Cr2WMoN4 (space group P3m1, #156), (0001) in-plane biaxial strain of +2.4% | PET-OMAD-S (machine-learned potential) | mean atomic volume 9.2 Å^3/atom
LuFe6Ge3Si3 (space group P-6m2, #187) | LDA (VWN) | DOS within ~0.4 eV of E_F 0.865 states/eV per atom | spin polarisation near the Fermi level -45.93 % | largest local spin magnetic moment μ_spin 1.104 μ_B